Within HSE06, BaLa2Se3 (P-3m1) (+1.2% shear strain between [11-20] and [0001]) is found to have a lowest optical phonon at the zone centre (negative if imaginary) of 69.47 cm⁻¹.

FrK3Br4 (Cmmm) was studied in PET-MAD-S 1.6 (machine-learned potential), where its bulk modulus equals 12 GPa.

Mg2LiCuV2O8 (Amm2) was studied in r2SCAN+D3(BJ)-ATM, where its highest zone-centre vibration of the computed cell equals 895.2 cm⁻¹ and its energy of mixing from MgCuVO4 and MgLiVO4 in the Cmcm structure equals 0.774 meV/atom.

Nb2Co (I4/mmm) was studied in r²SCAN, where its density of states within about 0.2 eV of the Fermi level equals 0.837 states/eV per atom, its mean Fermi velocity equals 3.475 10⁵ m/s, its spin polarisation near the Fermi level equals 12.86 % and its largest spin moment on one atom equals 1.373 μB.

Within HSE06, VMoF6 (R-3) (+0.75% uniaxial strain along [11-20]) (remark: without LO-TO splitting) is found to have a highest zone-center phonon of 627 cm⁻¹.

NiCu6Zn (P4/mmm) was studied in optB88-vdW, where its computed band gap equals 0.00 eV.

B3AlSb4 (Pm) was studied in HSE06, where its computed smallest direct gap equals 0.704 eV.

rhombohedral BaBiO3 (R-3) (+0.75% biaxial strain in the (11-20) plane) was studied in r2SCAN+rVV10 (remark: doubtful: the cells may differ in a second way, such as a distortion that only some of them made, so their differences needn't come from the stated change), where its energy relative to the unstrained cell equals -0.636 meV/atom.

BaSr3Ca2O6 (C2/m) was studied in vdW-DF-cx (remark: doubtful), where its hole mass (harmonic mean over directions) equals 0.850 m_e.

ordered Ag2ZnSiSe1.5S2.5 (P1) was studied in PBEsol, where its shear modulus (Hill average) equals 20.44 GPa, its Young's modulus (Hill average) equals 55.58 GPa, its highest zone-centre vibration of the computed cell equals 502.6 cm⁻¹, its energy of mixing from Ag2ZnSiS4 and Ag2ZnSiSe4 in the Pmn21 structure equals -0.038 meV/atom, its Poisson's ratio (Hill average) equals 0.360 and its longitudinal speed of sound in a polycrystal equals 4.347 km/s.

Within rev-vdW-DF2, CaZnO2 (Cmcm) is found to have an electron effective mass of 0.35 electron masses.

Within LDA, B2 RhGa (Pm-3m) (remark: without LO-TO splitting) is found to have a highest zone-center phonon of 198 cm⁻¹.

Within PBEsol, Ba3In2As4 (C2/c) is found to have a formation energy of -0.86 eV per atom.

Within r²SCAN, MnPbO3 (R-3) is found to have a computed smallest direct gap of 2.605 eV.

Within LDA, CoNiAgIr (Pmm2) (-1% uniaxial strain along [010]) is found to have a density of states within about 0.2 eV of the Fermi level of 1.480 states/eV per atom, a mean Fermi velocity of 1.914 10⁵ m/s, a spin polarisation near the Fermi level of -36.80 % and a largest spin moment on one atom of 1.547 μB.

Within r²SCAN, In4GeSb2Te (I-42m) is found to have a volume of 34.0 Å³ per atom.

Rh2CuGa (Fm-3m) (on the lattice of Rh2CuSn) was studied in TM, where its density of states within about 0.2 eV of the Fermi level equals 1.090 states/eV per atom and its mean Fermi velocity equals 3.259 10⁵ m/s.

RuNiAgAl2 (I4mm) was studied in optB86b-vdW, where its formation energy equals -0.42 eV per atom.

zinc-blende CdSe (+1.5% uniaxial strain along [110]) was studied in PBEsol, where its lowest optical phonon at the zone centre (negative if imaginary) equals 163.9 cm⁻¹.

Within WC, LiZrIrSn (F-43m) is found to have a hole mass (harmonic mean over directions) of 0.655 m_e.

SrMg2Zn2 (I4/mmm) was studied in PET-MAD-S 1.6 (machine-learned potential) (remark: without LO-TO splitting), where its highest zone-center phonon equals 245 cm⁻¹.

Within r²SCAN, ordered CdS0.2Se0.6Te0.2 (R3m) (+2.4% uniaxial strain along [11-20]) is found to have a lowest optical phonon at the zone centre (negative if imaginary) of 21.58 cm⁻¹.

K2NiF4-type Rb2ZnF4 (I4/mmm) was studied in WC, where its computed band gap equals 4.35 eV.

wurtzite MgSe (P63mc) was studied in SOGGA11-X (remark: doubtful: it includes the strain energy of another functional's geometry), where its energy relative to the NiAs type structure equals -96.95 meV/atom.

Within PBEsol, ScInGaAl (Pmmm) is found to have an elastic Debye temperature of 342.1 K.

BaSrHf3Se8 (Cm) (on the lattice of BaSrHf3S8) was studied in HSE06, where its computed band gap equals 1.71 eV.

Within LDA, HfMoS3Te (P3m1) (+1.6% biaxial strain in the (0001) plane) is found to have a volume of 20.6 Å³ per atom.

ScGaN2 (C2/m) (on the lattice of ScInN2) was studied in r²SCAN, where its computed band gap equals 1.29 eV.

Within HSE06+D3(BJ), C4N6 (Cmce) (at 6 GPa) is found to have a lowest optical phonon at the zone centre (negative if imaginary) of 97.07 cm⁻¹.

ZnPd2Cu (Fm-3m) (-1.6% biaxial strain in the (110) plane) was studied in CHGNet 0.3.0 (machine-learned potential), where its lowest optical phonon at the zone centre (negative if imaginary) equals 94.49 cm⁻¹.

Within MACE-MPA-0+D3(BJ) (machine-learned potential), ordered LiTlS0.5TeSe0.5 (C2) is found to have a shear modulus (Hill average) of 9.94 GPa, a Young's modulus (Hill average) of 26.97 GPa, a highest zone-centre vibration of the computed cell of 398.3 cm⁻¹, an energy of mixing from Li2Tl2STe3 and Li2Tl2SSe3 in the C2 structure of 6.383 meV/atom, a Poisson's ratio (Hill average) of 0.357 and a longitudinal speed of sound in a polycrystal of 2.778 km/s.

Pb4At5I3 (Cm) was studied in rev-vdW-DF2 (remark: doubtful: it includes the strain energy of another functional's geometry), where its formation energy equals -0.79 eV per atom.